Relaxed structures from a DFT study of an In dangling bond (backed by two P and one O) near the interface of HfO2 on In-terminated InP(001)

They can include metastable forms and reference structures, such as a clean host or a free molecule. Learned potentials proposed many of the starting structures, and made any amorphous part.

A reaction's end (H3Hf40In48O92P40, net moment 1 μB), relaxed in r2SCAN:
223
Lattice="11.8136 0 0 0 11.8136 0 -0.8021 0.7051 27.9106" pbc="T T T"
In 9.264 5.413 0.141
O 1.257 1.703 0.213
H 8.392 8.622 0.172
In 5.562 9.313 0.224
In 11.735 8.775 0.265
In 8.707 0.667 0.677
In 11.66 3.353 0.774
In 2.765 0.149 1.05
P 7.085 4.6 1.483
P 10.005 7.545 1.631
P 4.127 7.688 1.572
P 1.456 5.013 1.721
P 7.189 10.725 1.712
P 4.28 1.965 1.814
P 1.069 10.42 1.932
P 10.18 1.911 2.213
In 5.639 6.147 2.986
In 11.582 6.215 3.207
In 8.626 9.133 3.172
In 5.715 0.347 3.259
In 2.712 3.427 3.255
In 8.433 3.383 3.323
In 2.74 9.019 3.28
In 11.573 0.2 3.462
P 7.087 7.622 4.575
P 1.299 1.798 4.709
P 4.242 4.809 4.721
P 10.052 4.78 4.719
P 4.194 10.623 4.671
P 7.111 1.788 4.808
P 1.203 7.651 4.772
P 10.025 10.543 4.794
In 5.65 9.087 6.131
In 2.72 0.28 6.194
In 8.584 0.257 6.236
In 11.519 3.217 6.152
In 5.61 3.277 6.226
In 2.697 6.181 6.216
In 8.549 6.226 6.178
In 11.549 9.117 6.253
P 1.175 4.699 7.638
P 10.088 1.717 7.681
P 4.151 1.776 7.682
P 7.104 4.726 7.699
P 10.044 7.644 7.683
P 4.16 7.67 7.685
P 7.116 10.542 7.654
P 1.213 10.629 7.682
In 5.634 0.237 9.069
In 2.628 3.238 9.129
In 8.58 3.19 9.124
In 11.516 6.155 9.141
In 11.53 0.232 9.209
In 5.594 6.17 9.188
In 2.644 9.113 9.164
In 8.584 9.089 9.182
P 7.109 1.664 10.575
P 1.179 1.78 10.638
P 10.052 4.656 10.59
P 1.144 7.638 10.646
P 4.156 10.619 10.561
P 4.039 4.725 10.657
P 7.111 7.608 10.658
P 10.103 10.484 10.695
In 5.54 3.13 11.95
In 5.599 9.135 12.031
In 2.687 12.092 12.018
In -0.248 3.303 12.127
In 8.576 6.061 12.107
In 8.556 11.952 12.065
In 2.525 6.179 12.214
In -0.327 8.957 12.307
P 10.021 1.723 13.432
P 6.992 4.553 13.434
P 4.111 7.75 13.539
P 1.322 10.584 13.504
P 4.171 1.687 13.583
P 7.047 10.532 13.584
P 9.993 7.365 13.735
P 0.961 4.823 13.773
In 2.825 3.461 14.732
In 11.367 11.896 14.709
In 8.309 2.917 14.829
In 5.606 6.152 14.789
In 8.399 8.906 14.991
In 2.955 9.408 15.085
In 5.751 12.129 15.083
O 10.186 10.212 15.168
O 3.98 5.092 15.601
In 11.004 6.015 15.776
O 7.223 1.509 15.923
O 9.49 4.33 15.877
O 7.089 7.181 15.873
O 4.458 10.642 16.025
H 2.114 8.945 16.509
O -0.41 7.941 16.729
O 2.494 3.084 16.783
O -0.182 11.825 16.771
Hf 10.706 9.867 17.046
O 0.933 5.642 17.135
O 8.608 9.05 17.146
Hf 3.107 5.112 17.429
O 5.041 1.164 17.587
O 6.975 3.627 17.681
Hf 8.906 4.096 17.771
O 2.971 7.119 17.842
O 6.801 11.245 17.763
O 9.099 2.054 17.905
O 10.241 5.765 17.923
Hf 7.175 7.402 17.858
O -0.032 2.805 17.971
Hf 4.819 10.866 17.963
Hf 7.092 1.523 18.13
Hf 3.365 2.015 18.227
Hf 0.954 7.544 18.235
O 4.369 3.85 18.343
O 5.45 6.309 18.338
O 5.809 8.811 18.256
O 0.575 9.54 18.345
O 9.733 11.136 18.302
Hf 10.915 1.073 18.387
O 2.911 11.782 18.426
Hf 0.05 4.543 18.797
O 7.824 5.602 18.931
Hf 8.086 10.181 19.006
O 2.02 4.847 19.214
Hf 5.963 4.554 19.423
Hf 4.231 7.66 19.406
O 8.489 7.978 19.385
O 3.963 9.767 19.53
O 9.905 4.132 19.583
O 0.439 11.888 19.629
Hf 1.853 10.424 19.683
O 6.276 2.573 19.826
O -0.235 6.851 19.889
O 7.701 12.258 19.879
Hf 9.491 6.327 20.011
O 2.125 8.172 19.953
O 3.06 2.466 20.15
O 10.369 1.464 20.505
O 4.135 5.623 20.479
O 6.788 9.802 20.611
O 9.487 10.13 20.588
O 4.974 12.084 20.641
O 0.278 4.048 20.789
Hf 2.287 4.279 21.169
O 0.518 9.871 21.348
Hf 10.938 11.448 21.262
Hf 6.724 1.367 21.381
Hf 10.208 3.259 21.438
O 4.846 7.99 21.367
Hf 4.963 10.201 21.431
O 6.463 4.96 21.46
O 2.808 11.063 21.513
Hf 3.331 1.232 21.749
O 9.269 5.178 21.708
Hf 0.958 7.769 21.712
O 8.207 2.698 22.027
Hf 8.207 9.868 22.102
O 1.923 2.645 22.307
Hf 4.989 6.118 22.298
O 1.804 5.964 22.352
O 8.241 7.931 22.445
O 4.96 2.047 22.52
O 6.698 11.365 22.601
O 0.416 12.226 22.638
O -0.498 7.694 22.94
O 9.666 11.174 22.852
O 3.87 4.507 23.027
O 2.265 8.731 22.989
Hf 7.815 4.552 23.131
O -0.658 3.317 23.231
Hf 1.601 10.649 23.289
O 4.599 10.16 23.41
O 2.719 0.773 23.793
O 6.52 6.052 23.812
Hf 0.739 2.008 23.938
O 4.026 6.79 24.08
O 8.049 9.774 24.229
O 6.467 3.285 24.266
O 9.069 5.86 24.266
O -0.075 9.97 24.349
Hf 4.517 2.962 24.374
Hf 2.232 5.636 24.396
Hf 8.066 7.675 24.422
O 8.882 3.338 24.596
Hf 6.26 10.801 24.616
O 2.17 3.544 24.669
O 0.198 5.838 24.742
O 6.007 8.442 24.746
O 10.854 0.814 24.801
Hf 3.71 8.783 24.781
Hf 9.854 10.735 24.839
Hf -0.122 7.974 24.915
O 5.295 0.905 24.985
Hf 10.455 4.556 25.026
O 2.432 10.35 25.13
O 7.929 11.959 25.25
O 1.962 7.555 25.275
O 9.784 8.489 25.386
Hf 7.641 2.081 25.519
Hf 5.494 6.517 25.657
O -0.084 3.088 25.761
Hf 3.421 12.055 25.805
O 4.863 4.624 25.867
O 1.426 1.113 26.048
O 4.782 10.389 26.036
O 3.689 2.369 26.368
O 7.349 6.862 26.399
O 4.18 7.702 26.605
Hf -0.691 1.168 26.694
Hf 1.814 3.224 26.663
O 2.182 5.183 26.708
O 10.446 11.051 26.86
O 9.237 1.841 26.96
O 9.997 4.95 26.96
H 7.011 8.396 26.989
O 0.244 8.195 27.059
O 6.67 2.468 27.255
O 6.913 9.306 27.386
In 2.063 7.166 27.512
In 5.008 3.613 27.788
O 3.306 11.614 27.787

A reaction's end (H3Hf40In48O92P40, net moment 1 μB), relaxed in r2SCAN:
223
Lattice="11.8136 0 0 0 11.8136 0 -0.8021 0.7051 27.9106" pbc="T T T"
In 9.132 5.505 0.147
In 11.392 8.822 0.116
In 5.219 9.161 0.148
O 1.341 1.608 0.218
In 8.755 0.083 0.474
In 11.549 3.1 0.752
In 2.692 0.06 1.119
P 7.146 4.452 1.491
P 3.972 7.507 1.623
P 6.935 10.458 1.635
P 1.334 4.8 1.682
P 10.033 7.332 1.667
P 4.295 1.852 1.811
P 0.973 10.291 1.928
P 10.034 1.584 2.082
H 9.885 10.231 2.576
In 5.641 6.037 2.966
In 8.491 8.945 3.029
In 5.628 0.152 3.239
In 2.681 3.284 3.22
In 11.563 6.016 3.244
In 8.445 3.124 3.298
In 2.602 8.896 3.293
In 11.54 11.899 3.472
P 7.059 7.497 4.584
P 1.264 1.692 4.712
P 10.007 4.581 4.712
P 4.22 4.687 4.671
P 4.102 10.475 4.681
P 7.046 1.608 4.779
P 1.141 7.488 4.801
P 9.964 10.405 4.812
In 5.609 8.985 6.123
In 2.674 0.169 6.197
In 5.581 3.149 6.188
In 11.508 3.099 6.176
In 2.701 6.063 6.209
In 8.528 6.071 6.158
In 8.539 11.963 6.248
In 11.507 8.981 6.266
P 1.168 4.599 7.639
P 10.06 1.607 7.687
P 4.119 1.674 7.668
P 7.064 4.604 7.68
P 9.996 7.514 7.68
P 4.141 7.564 7.684
P 7.077 10.433 7.659
P 1.171 10.519 7.68
In 2.623 3.148 9.135
In 8.562 3.104 9.123
In 11.513 6.069 9.137
In 5.614 11.972 9.066
In 5.587 6.074 9.185
In 2.63 9.025 9.159
In 8.562 8.991 9.18
In 11.511 11.949 9.216
P 7.086 1.591 10.574
P 1.163 1.698 10.633
P 10.038 4.581 10.583
P 1.13 7.563 10.644
P 4.137 10.545 10.555
P 4.027 4.649 10.659
P 7.092 7.524 10.661
P 10.079 10.4 10.694
In 5.539 3.076 11.961
In 5.594 9.077 12.029
In 2.687 12.035 12.021
In -0.244 3.246 12.121
In 8.582 6.003 12.111
In 8.551 11.895 12.061
In 2.526 6.122 12.218
In -0.325 8.902 12.307
P 10.01 1.684 13.419
P 6.992 4.51 13.439
P 4.107 7.707 13.545
P 1.32 10.533 13.504
P 4.16 1.646 13.591
P 7.04 10.489 13.578
P 9.992 7.328 13.736
P 0.958 4.774 13.77
In 2.834 3.44 14.747
In 11.376 11.875 14.692
In 8.334 2.904 14.844
In 5.627 6.128 14.796
In 8.412 8.888 14.993
In 2.975 9.387 15.091
In 5.776 12.116 15.075
O 10.19 10.199 15.163
O 3.989 5.079 15.599
In 11.015 6.018 15.788
O 7.235 1.502 15.926
O 9.502 4.329 15.884
O 7.099 7.174 15.879
O 4.475 10.639 16.018
H 2.138 8.965 16.53
O -0.396 7.955 16.727
O 2.503 3.099 16.801
O -0.184 11.843 16.755
Hf 10.714 9.88 17.047
O 0.949 5.661 17.13
O 8.618 9.06 17.147
Hf 3.123 5.133 17.432
O 5.059 1.183 17.588
O 6.991 3.65 17.68
Hf 8.922 4.111 17.784
O 2.994 7.14 17.84
O 6.816 11.264 17.772
O 9.107 2.072 17.906
O 10.255 5.781 17.92
Hf 7.188 7.422 17.864
O -0.039 2.841 17.965
Hf 4.834 10.884 17.953
Hf 7.101 1.545 18.137
Hf 3.387 2.035 18.236
Hf 0.975 7.566 18.231
O 5.821 8.829 18.254
O 0.584 9.561 18.341
O 9.745 11.157 18.299
Hf 10.925 1.099 18.377
O 4.386 3.88 18.354
O 5.463 6.333 18.351
O 2.925 11.805 18.411
Hf 0.066 4.57 18.806
O 7.839 5.626 18.937
Hf 8.103 10.203 19.012
O 2.035 4.899 19.217
Hf 5.978 4.594 19.443
Hf 4.242 7.689 19.416
O 8.503 8.004 19.391
O 3.981 9.797 19.523
O 9.919 4.171 19.606
O 0.447 11.917 19.607
Hf 1.867 10.456 19.672
O 6.3 2.617 19.833
O -0.22 6.878 19.882
O 7.719 12.297 19.884
Hf 9.513 6.356 20.01
O 2.14 8.201 19.95
O 3.06 2.502 20.145
O 10.395 1.52 20.512
O 4.154 5.652 20.504
O 6.804 9.827 20.607
O 9.502 10.162 20.591
O 4.994 12.139 20.637
O 0.309 4.079 20.793
Hf 2.319 4.339 21.174
O 0.542 9.916 21.34
Hf 10.956 11.499 21.254
Hf 6.762 1.431 21.392
O 4.845 8.033 21.378
Hf 4.981 10.25 21.417
Hf 10.239 3.316 21.475
O 6.491 5.034 21.48
O 2.832 11.105 21.484
Hf 3.375 1.279 21.744
O 9.304 5.246 21.729
Hf 0.967 7.811 21.718
O 8.236 2.767 22.045
Hf 8.218 9.913 22.107
O 1.986 2.714 22.321
Hf 5.011 6.173 22.333
O 1.817 6.007 22.371
O 5.001 2.126 22.507
O 8.224 7.993 22.492
O 6.698 11.412 22.563
O 0.45 12.305 22.596
O 9.681 11.226 22.838
O -0.492 7.73 22.939
O 2.266 8.762 23.005
O 3.916 4.566 23.056
Hf 7.853 4.653 23.153
O -0.613 3.445 23.268
Hf 1.622 10.709 23.256
O 4.607 10.212 23.397
O 2.748 0.782 23.741
Hf 0.766 2.091 23.904
O 6.519 6.104 23.85
O 4.021 6.836 24.142
O 8.04 9.873 24.245
O 6.53 3.336 24.297
O 9.087 5.974 24.313
O -0.071 10.055 24.265
Hf 4.586 3.038 24.379
Hf 2.214 5.711 24.43
Hf 8.051 7.781 24.479
O 8.948 3.463 24.593
Hf 6.25 10.911 24.572
O 10.846 0.968 24.71
O 2.182 3.631 24.689
O 6.01 8.501 24.744
O 0.188 5.942 24.806
Hf 3.728 8.843 24.781
Hf 9.862 10.852 24.824
O 5.243 0.953 24.915
Hf -0.11 8.094 24.907
Hf 10.442 4.685 25.138
O 2.449 10.402 25.112
O 7.945 12.105 25.105
O 1.963 7.642 25.349
O 9.796 8.625 25.39
Hf 7.761 2.175 25.549
Hf 5.499 6.595 25.714
Hf 3.416 12.117 25.757
O 1.446 1.264 25.877
O -0.084 3.265 25.89
O 4.954 4.662 25.947
O 4.839 10.475 26.049
O 3.718 2.406 26.377
O 7.354 6.904 26.391
Hf -0.591 1.222 26.612
Hf 1.852 3.287 26.683
O 2.215 5.25 26.7
O 4.242 7.881 26.659
O 10.886 11.099 26.683
O 9.328 1.835 26.941
O 9.794 4.976 27.118
O 0.071 8.178 27.067
O 6.716 2.258 27.271
In 1.838 7.153 27.562
O 8.568 10.637 27.566
O 3.13 11.561 27.712
In 5.11 3.479 27.785
H 7.831 10.061 27.806

A reaction's end (H3Hf40In48O92P40, net moment 1 μB), relaxed in HSE06:
223
Lattice="11.8136 0 0 0 11.8136 0 -0.8021 0.7051 27.9106" pbc="T T T"
O 1.274 1.7 0.21
In 9.261 5.422 0.163
In 5.553 9.352 0.247
H 8.352 8.558 0.258
In 11.756 8.793 0.277
In 8.706 0.674 0.699
In 11.665 3.36 0.782
In 2.776 0.165 1.08
P 7.095 4.59 1.513
P 10.032 7.558 1.647
P 4.138 7.691 1.573
P 1.467 5.002 1.735
P 7.198 10.732 1.737
P 4.301 1.964 1.841
P 1.088 10.426 1.955
P 10.196 1.909 2.22
In 5.648 6.152 2.993
In 11.593 6.207 3.213
In 8.641 9.133 3.185
In 5.728 0.348 3.285
In 2.724 3.424 3.269
In 8.455 3.379 3.335
In 2.755 9.013 3.286
In 11.582 0.2 3.474
P 7.099 7.623 4.581
P 1.308 1.795 4.718
P 4.253 4.811 4.726
P 10.067 4.778 4.727
P 4.204 10.618 4.68
P 7.129 1.79 4.819
P 1.216 7.646 4.772
P 10.036 10.544 4.803
In 5.662 9.086 6.134
In 2.728 0.276 6.196
In 8.595 0.256 6.244
In 11.532 3.216 6.157
In 5.622 3.277 6.226
In 2.707 6.181 6.218
In 8.56 6.222 6.176
In 11.562 9.11 6.25
P 1.187 4.698 7.638
P 10.1 1.716 7.681
P 4.161 1.773 7.676
P 7.117 4.724 7.695
P 10.056 7.639 7.678
P 4.17 7.668 7.682
P 7.125 10.541 7.655
P 1.223 10.623 7.678
In 5.639 0.236 9.064
In 2.639 3.234 9.122
In 8.591 3.189 9.119
In 11.523 6.15 9.136
In 5.607 6.167 9.178
In 2.654 9.11 9.158
In 8.596 9.084 9.172
In 11.541 12.039 9.199
P 7.116 1.663 10.561
P 1.186 1.776 10.624
P 4.051 4.724 10.64
P 10.063 4.651 10.587
P 1.151 7.634 10.635
P 7.127 7.601 10.644
P 4.162 10.617 10.553
P 10.115 10.479 10.682
In 5.55 3.134 11.93
In 5.611 9.126 12.007
In 8.567 11.949 12.039
In 2.688 12.091 12.004
In -0.239 3.291 12.118
In 8.585 6.055 12.098
In 2.532 6.172 12.194
In -0.318 8.95 12.291
P 10.022 1.713 13.418
P 6.996 4.552 13.418
P 4.12 7.746 13.509
P 1.319 10.586 13.488
P 4.178 1.692 13.552
P 7.066 10.519 13.554
P 9.998 7.361 13.729
P 0.979 4.813 13.752
In 2.845 3.46 14.721
In 11.355 11.88 14.699
In 8.307 2.909 14.81
In 5.604 6.149 14.768
In 8.403 8.901 14.985
In 2.974 9.417 15.046
In 5.766 12.123 15.024
O 10.187 10.197 15.162
O 3.985 5.096 15.594
In 10.997 6.015 15.773
O 7.192 1.522 15.9
O 9.474 4.318 15.864
O 7.065 7.18 15.866
O 4.465 10.668 15.986
H 2.162 8.935 16.478
O -0.416 7.934 16.73
O 2.504 3.079 16.766
O -0.213 11.827 16.756
Hf 10.703 9.864 17.042
O 0.925 5.638 17.126
O 8.597 9.052 17.133
Hf 3.087 5.104 17.413
O 5.032 1.16 17.613
O 6.97 3.621 17.694
Hf 8.901 4.087 17.76
O 2.962 7.105 17.846
Hf 7.165 7.413 17.849
O 6.789 11.246 17.765
O 9.084 2.046 17.894
O 10.242 5.745 17.904
Hf 4.809 10.865 17.933
O -0.046 2.796 17.968
Hf 7.073 1.524 18.127
Hf 3.361 2.019 18.232
Hf 0.947 7.541 18.23
O 5.792 8.818 18.239
O 4.36 3.861 18.339
O 0.589 9.539 18.32
O 9.728 11.121 18.302
Hf 10.894 1.069 18.384
O 5.459 6.326 18.374
O 2.906 11.785 18.418
Hf 0.045 4.534 18.79
O 7.827 5.603 18.905
Hf 8.074 10.19 19.014
O 2.012 4.829 19.201
Hf 5.958 4.556 19.421
Hf 4.221 7.668 19.405
O 8.483 7.977 19.374
O 3.959 9.776 19.523
O 9.899 4.134 19.574
O 0.417 11.875 19.621
Hf 1.846 10.43 19.676
O 6.265 2.576 19.831
O -0.243 6.843 19.869
O 2.113 8.181 19.946
O 7.681 12.264 19.873
Hf 9.485 6.317 19.988
O 3.053 2.46 20.154
O 10.366 1.465 20.506
O 4.116 5.614 20.494
O 6.779 9.805 20.619
O 9.464 10.144 20.595
O 4.967 12.094 20.679
O 0.272 4.048 20.78
Hf 2.28 4.28 21.161
O 0.516 9.876 21.345
Hf 10.93 11.448 21.262
Hf 6.712 1.375 21.384
Hf 10.204 3.267 21.436
O 4.832 7.989 21.357
Hf 4.953 10.201 21.43
O 6.458 4.976 21.458
O 2.801 11.07 21.509
O 9.264 5.183 21.695
Hf 0.969 7.777 21.719
Hf 3.331 1.239 21.763
O 8.202 2.711 22.028
Hf 8.195 9.877 22.118
O 1.924 2.655 22.311
Hf 4.981 6.119 22.301
O 1.806 5.964 22.35
O 4.955 2.066 22.534
O 8.218 7.949 22.474
O 6.699 11.374 22.608
O 0.406 12.23 22.636
O 9.67 11.155 22.86
O -0.477 7.707 22.951
O 2.266 8.74 22.986
O 3.874 4.517 23.054
Hf 7.812 4.559 23.131
O -0.665 3.325 23.23
Hf 1.593 10.655 23.285
O 4.612 10.146 23.412
O 2.7 0.765 23.785
O 6.51 6.049 23.82
Hf 0.733 2.014 23.934
O 4.023 6.794 24.087
O 8.033 9.788 24.25
O 6.478 3.28 24.287
O 9.058 5.864 24.269
Hf 4.528 2.974 24.392
Hf 2.225 5.645 24.397
Hf 8.058 7.685 24.441
O -0.075 9.98 24.36
O 8.887 3.352 24.601
Hf 6.246 10.82 24.62
O 2.162 3.553 24.669
O 10.841 0.819 24.806
O 0.19 5.851 24.753
O 6.001 8.437 24.775
Hf 3.711 8.784 24.79
Hf 9.853 10.74 24.846
Hf -0.118 7.988 24.924
O 5.256 0.903 24.981
Hf 10.451 4.57 25.037
O 2.438 10.355 25.121
O 1.958 7.563 25.27
O 7.912 11.977 25.255
O 9.784 8.503 25.38
Hf 7.668 2.096 25.541
Hf 5.49 6.516 25.664
O -0.092 3.094 25.763
Hf 3.403 12.06 25.807
O 4.878 4.618 25.907
O 1.416 1.132 26.022
O 4.78 10.397 26.054
O 3.679 2.377 26.379
O 7.342 6.859 26.419
O 4.161 7.686 26.604
Hf -0.684 1.175 26.691
Hf 1.81 3.235 26.654
O 2.174 5.195 26.703
O 10.467 11.056 26.867
O 9.239 1.832 26.983
O 9.991 4.947 26.978
H 6.977 8.384 27.035
O 0.257 8.207 27.075
O 6.674 2.458 27.273
In 2.067 7.169 27.51
O 6.882 9.271 27.467
In 5.023 3.606 27.809
O 3.285 11.629 27.792

A reaction's end (H3Hf40In48O92P40, net moment 1 μB), relaxed in HSE06:
223
Lattice="11.8136 0 0 0 11.8136 0 -0.8021 0.7051 27.9106" pbc="T T T"
In 9.146 5.627 0.147
In 5.644 9.372 0.111
O 1.333 1.673 0.236
In 11.762 8.823 0.228
In 8.857 0.575 0.67
H 9.189 10.633 0.732
In 11.691 3.282 0.776
In 2.834 0.16 1.075
P 7.201 4.53 1.511
P 4.228 7.695 1.53
P 10.098 7.519 1.634
P 1.469 4.965 1.709
P 4.355 1.964 1.861
P 1.135 10.407 1.937
P 7.055 10.589 1.943
P 10.198 1.897 2.248
In 5.711 6.144 2.957
In 11.647 6.175 3.226
In 2.816 8.982 3.245
In 8.627 9.01 3.2
In 2.73 3.404 3.259
In 5.699 0.393 3.393
In 8.498 3.36 3.394
In 11.624 0.176 3.452
P 7.118 7.543 4.632
P 1.336 1.766 4.721
P 4.297 4.79 4.682
P 10.064 10.487 4.745
P 4.204 10.585 4.713
P 10.115 4.766 4.757
P 1.271 7.632 4.754
P 7.171 1.786 4.872
In 5.685 9.058 6.148
In 8.643 0.194 6.232
In 2.735 0.253 6.222
In 11.57 3.187 6.171
In 5.638 3.278 6.242
In 2.755 6.159 6.197
In 8.599 6.177 6.224
In 11.594 9.087 6.227
P 1.231 4.681 7.628
P 10.128 1.677 7.674
P 4.182 1.758 7.677
P 7.136 4.697 7.724
P 4.194 7.64 7.688
P 10.094 7.628 7.681
P 7.156 10.513 7.656
P 1.233 10.593 7.685
In 8.616 3.147 9.125
In 2.664 3.217 9.131
In -0.253 6.131 9.133
In 5.667 12.031 9.061
In 5.63 6.151 9.199
In 2.673 9.084 9.163
In 8.626 9.062 9.182
In -0.253 12.014 9.213
P 4.183 10.6 10.545
P 7.134 1.638 10.568
P 1.207 1.757 10.622
P 10.088 4.631 10.572
P 4.072 4.706 10.648
P 1.173 7.616 10.641
P 7.151 7.588 10.652
P 10.132 10.46 10.694
In 5.569 3.114 11.938
In 5.631 9.115 12.013
In 2.711 12.075 12.006
In -0.217 3.278 12.117
In 8.609 6.031 12.099
In 8.58 11.929 12.055
In 2.551 6.153 12.203
In -0.298 8.932 12.304
P 10.035 1.706 13.413
P 7.015 4.536 13.418
P 4.138 7.734 13.508
P 1.337 10.574 13.487
P 4.192 1.677 13.558
P 7.071 10.512 13.566
P 0.992 4.8 13.749
P 10.008 7.349 13.73
In 2.856 3.45 14.725
In 11.366 11.871 14.69
In 8.32 2.892 14.821
In 5.62 6.134 14.77
In 8.412 8.892 14.993
In 2.993 9.406 15.049
In 5.774 12.118 15.05
O 10.192 10.193 15.154
O 3.995 5.088 15.59
In 10.985 6.017 15.788
O 7.204 1.516 15.909
O 9.469 4.314 15.866
O 7.072 7.169 15.87
O 4.47 10.659 15.993
H 2.15 8.905 16.456
O -0.426 7.942 16.728
O -0.221 11.837 16.744
O 2.507 3.077 16.766
Hf 10.701 9.873 17.044
O 0.922 5.65 17.117
O 8.599 9.059 17.134
Hf 3.092 5.108 17.414
O 5.041 1.16 17.609
O 6.968 3.615 17.711
Hf 8.899 4.085 17.767
O 2.967 7.105 17.844
O 6.793 11.248 17.783
O 9.076 2.045 17.899
O -0.077 2.824 17.94
O 10.232 5.75 17.895
Hf 7.153 7.411 17.855
Hf 4.814 10.861 17.946
Hf 7.074 1.521 18.161
Hf 3.372 2.021 18.231
Hf 0.953 7.554 18.215
O 5.776 8.817 18.226
O 4.365 3.865 18.336
O 0.596 9.552 18.301
O 9.739 11.126 18.319
Hf 10.895 1.086 18.373
O 5.456 6.328 18.398
O 2.91 11.79 18.407
Hf 0.037 4.549 18.786
O 7.823 5.603 18.906
Hf 8.079 10.185 19.029
O 2.009 4.825 19.185
Hf 5.96 4.548 19.435
Hf 4.217 7.683 19.415
O 8.472 7.976 19.37
O 3.957 9.785 19.529
O 9.893 4.153 19.582
O 0.417 11.896 19.603
Hf 1.845 10.447 19.667
O 6.269 2.57 19.857
O -0.246 6.852 19.853
O 2.106 8.19 19.933
O 7.688 12.261 19.899
Hf 9.477 6.322 19.988
O 3.059 2.468 20.149
O 10.36 1.493 20.486
O 4.099 5.595 20.51
O 6.771 9.795 20.61
O 9.451 10.124 20.604
O 4.969 12.107 20.689
O 0.269 4.059 20.77
Hf 2.281 4.286 21.147
Hf 10.897 11.466 21.229
O 0.489 9.889 21.318
Hf 6.721 1.359 21.426
O 4.822 7.984 21.361
Hf 10.201 3.284 21.451
O 6.458 4.983 21.461
Hf 4.969 10.219 21.46
O 2.787 11.092 21.491
O 9.259 5.205 21.701
Hf 0.942 7.782 21.693
Hf 3.336 1.251 21.763
O 8.208 2.726 22.049
Hf 8.166 9.89 22.134
O 1.919 2.669 22.297
O 1.78 5.967 22.338
Hf 4.973 6.118 22.31
O 8.175 7.961 22.502
O 4.96 2.063 22.558
O 6.678 11.354 22.615
O 0.37 12.267 22.597
O 9.639 11.207 22.828
O -0.498 7.696 22.932
O 2.239 8.755 22.938
O 3.872 4.507 23.078
Hf 7.821 4.59 23.137
O 11.138 3.36 23.243
Hf 1.541 10.676 23.225
O 4.599 10.146 23.419
O 2.671 0.774 23.753
O 6.483 6.028 23.822
Hf 0.706 2.05 23.903
O 3.983 6.783 24.082
O 6.497 3.251 24.307
O 9.051 5.905 24.291
O 8.044 9.807 24.258
O -0.145 9.992 24.288
Hf 4.55 2.979 24.403
Hf 2.176 5.659 24.371
Hf 8.024 7.722 24.481
O 8.901 3.416 24.621
O 2.108 3.574 24.663
O 5.976 8.42 24.745
Hf 3.635 8.799 24.728
O 10.847 0.873 24.785
O 0.131 5.867 24.796
Hf 6.239 10.775 24.783
Hf 9.831 10.798 24.808
Hf -0.158 8.018 24.896
O 5.214 0.85 25.023
O 2.303 10.367 25.061
Hf 10.384 4.649 25.178
O 1.906 7.573 25.22
O 7.988 12.06 25.152
O 9.769 8.511 25.43
Hf 7.721 2.121 25.555
Hf 5.463 6.543 25.659
Hf 3.338 12.041 25.749
O -0.137 3.187 25.86
O 1.392 1.187 25.98
O 4.936 4.604 25.951
O 4.537 10.311 25.95
O 3.668 2.394 26.373
O 7.319 6.803 26.37
Hf 1.816 3.273 26.642
O 4.108 7.688 26.588
Hf -0.648 1.195 26.67
O 2.183 5.226 26.686
O 10.481 11.089 26.836
O 6.736 10.242 26.853
O 9.324 1.964 26.97
O 0.276 8.227 27.066
O 9.838 5.069 27.163
O 6.706 2.308 27.329
H 7.566 10.466 27.279
In 2.094 7.205 27.467
In 5.08 3.522 27.788
O 3.315 11.643 27.764
